Calculated properties

When tetragonal LaPt2CdIn (I-4m2, tetragonal) is calculated with r2SCAN, the highest vibration at Γ, without the longitudinal shift is 160 cm⁻¹, the lowest optical vibration is 54 cm⁻¹ and the frequency of La in step with its own copies is 72 cm⁻¹. We ran HSE06 on trigonal Na2ZrBr6 (P-31m, trigonal) and found that its computed least direct gap is 3.85 eV.